When the gas-phase reaction RuH2Cl2 + H2 → RuH3Cl + HCl is calculated with ωB97X-D3(BJ) (remark: a species has a lower, rearranged form; a species is a high-lying singlet, not what would really form), the length of the newly formed Ru–H bond in the first product is 1.52 Å, the Mayer bond order of the new Ru-H bond in the first product is 0.82 and the partial atomic charge (Hirshfeld) on Ru in product 1 is 0.36 e.